* MoReS3Te (Pm), sheet, layer number N = 1: vdW-DF2 D(E) averaged from about 0.2 eV below to about 0.2 eV above EF 0.650 states/eV per atom